1. hexagonal Ni$_3$Sn, (10$\bar{1}$0)-oriented surface, no spin: DFT (r2SCAN) specific surface energy 1.5 J m⁻²
2. Zr$_3$Nb$_2$Ga$_3$B (space group P6$_3$/mcm), (11$\bar{2}$0)-oriented surface: DFT (r2SCAN) specific surface energy 1.9 J m⁻²
3. Pt3Al (space group Pm-3m), (211) surface: DFT (r2SCAN) specific surface energy 2.0 J m⁻²
4. HfZrO$_4$ (space group P$\bar{4}$m2), (102)-oriented surface: DFT (r2SCAN) specific surface energy 1.3 J m⁻²
5. CuNiF$_6$ (space group R$\bar{3}$), (0001)-oriented surface: r2SCAN+U+rVV10 specific surface energy 1.1 J m⁻²
6. Ni$_2$Ge (space group P$\bar{6}$2m), (30$\bar{3}$2)-oriented surface, no spin: DFT-PBEsol (remark: perhaps lowered by a distortion) specific surface energy 1.7 J m⁻²
7. CuIn8Ga7Al16O48 (space group P2), (100) surface: DFT (r2SCAN) specific surface energy 0.6 J m⁻²
8. orthorhombic CdSnN$_2$, (110)-oriented surface: DFT (r2SCAN) (remark: may be polar) specific surface energy 1.4 J m⁻²
9. NaCdAs$_7$O$_{18}$ (space group R3m), (20$\bar{2}$5)-oriented surface: r2SCAN+rVV10 specific surface energy 0.9 J m⁻²
10. BaLaSiO$_3$N (space group Pnma), (001)-oriented surface: DFT (r2SCAN) specific surface energy 1.0 J m⁻²
11. antiperovskite Fe$_3$PtN, (110)-oriented surface: DFT (r2SCAN) specific surface energy 2.0 J m⁻²
12. W$_2$Se$_3$S (space group Cm), (10$\bar{1}$)-oriented surface: DFT (r2SCAN) (remark: may be polar) specific surface energy 0.7 J m⁻²